Calculated properties

Within r2SCAN, Si-terminated fluorite CoSi2(111) under a thin melt-quenched Ta layer (adlayer density 26 atoms/nm², ensemble average of 2 samples, crystal truncated with its outer layer 0.77 Å above the (Co) layer directly beneath, 2D cell area 147 Å²) (remark: a learned potential made the layer) is found to have a mean interatomic distance of bonded Co–Ta pairs linking added atoms and substrate of 2.89 Å and a mean interatomic distance of bonded Si–Ta pairs linking added atoms and substrate of 2.72 Å.